Formula & Symmetry & System & Theory & Remark & Result \\
\hline
nonpolar orthorhombic Pbcn polymorph of HfO2 at an Gd cation fraction of 6.25% and a compensating O-vacancy site fraction of 1.56% & - & Hf30Gd2O63 SQS supercell, one configuration, matched to the polar phase's (001) plane at -3% biaxial strain, own lowest-energy orientation & r²SCAN+rVV10 & not checked against measurements & shortest edge of the pseudocubic cell 4.885 Å; middle edge of the pseudocubic cell 5.093 Å; longest edge of the pseudocubic cell 5.751 Å \\
amorphous Ga2O3 (a-Ga2O3) & - & O atom (neighbours Ga at 1.82 Å (which has 4 O), Ga at 1.86 Å (4 O), Ga at 2.13 Å (5 O)), quench 6, defect-free, rearranged to lower energy, 1 eV broadening, energies calibrated to expt. ZnO peak & LAK with a full core hole on r²SCAN geometries & such values missed their lab check; a learned potential made the glass & onset of the O K-edge absorption (where the cross-section reaches 0.25 Mb) 531.99 eV; centroid of the O K-edge absorption (over 528 to 548 eV) 538.77 eV; peak energy of the O K-edge absorption (1st of 2 peaks) 535.3 eV; peak energy of the O K-edge absorption (2nd of 2 peaks) 538.5 eV \\
Pt & Fm-3m & substitutional Zr on the Pt site at the 1/2⟨110⟩ 60° dislocation, b = 1/2⟨110⟩, line direction ⟨110⟩, slip plane (111), defect spacing of 8.3 Å along the line & PBEsol & - & distance from Zr to its nearest atom (at the core) 2.71 Å; Löwdin charge of Zr (at the core) 0.16 e; distance of its best site from the core's centre 4.8 Å; excess Voronoi volume of its best site in the clean core 2.7 % \\
CH3CH(CH3)NCHCH3 adsorbed on Al/Cu-terminated η2-CuAl(001) (axes b < c < a) & - & - & rev-vdW-DF2 & this method missed its lab check & adsorption energy (negative if bound) -1.75 eV; formation energy (against CH4(g), NH3(g) and H2(g)) 2.78 eV \\
interstitial O near the interface of amorphous HfO2 on amorphous InGa3Zn2O8 & - & 0.7 Å into the amorphous HfO2 from interface 1, bonded to 2 O at charge +2, bonded to 2 Hf + 2 Zn at charge -2 & HSE06 & one site in one model; includes a wider rearrangement of the stack; not converged with the cell's size; this method missed its lab check & transition level above valence band of amorphous InGa3Zn2O8 (+1/0) 1.31 eV; transition level below conduction band of amorphous InGa3Zn2O8 (+1/0) 1.55 eV; transition level above valence band of amorphous HfO2 (+1/0) 0.76 eV; transition level below conduction band of amorphous HfO2 (+1/0) 4.80 eV; transition level above valence band of amorphous InGa3Zn2O8 (0/-2) 1.97 eV; transition level below conduction band of amorphous InGa3Zn2O8 (0/-2) 0.89 eV \\
SiH3CH3* → CH3* + SiH3* on NbSi2(10-12) with Si termination and a N(CH3)2 precoverage of 3.9 per nm² & - & 1.53 nm² of surface per periodic cell & rev-vdW-DF2 & this method missed its lab check on clean surfaces' barriers; the surface itself rearranges; the layer rearranges into a higher form than its reference, and a lower one may exist; the clean surface was searched harder than the layer; it binds differently on the clean surface & energy of the transition state less that on the clean surface, both relative to the gas 1.38 eV \\
baddeleyite (ZrO2) & - & germanium–calcium defect pair (Ge_Zr–Ca_Zr), lowest formation energy configuration for each q & HSE06 & the pair may not be bound; not checked against measurements & lowest principal value of the elastic dipole (positive if it expands the crystal) (charge -4, Fermi level at the valence band top) 11.5 eV; middle principal value of the elastic dipole (positive if it expands the crystal) (charge -4, Fermi level at the valence band top) 21.3 eV; highest principal value of the elastic dipole (positive if it expands the crystal) (charge -4, Fermi level at the valence band top) 35.5 eV \\
a-InGaZnO (In:Ga:Zn = 1:4:1) & - & O atom (bonded to 2 Ga and 2 Zn; 3.53 Å from the defect) at interstitial H (charge -1; as a hydroxyl; nearest metals Ga at 2.4 Å, Ga at 2.4 Å, Ga at 2.5 Å, In at 2.6 Å and Ga at 2.8 Å) & HSE06 on r²SCAN geometries & such values missed their lab check; a learned potential made the glass; metals trap two of the electrons, and in HSE06 such forms are almost never as stable as charge +1; includes a lasting rearrangement of the glass & quadrupole coupling C_Q of ¹⁷O 3.89 MHz \\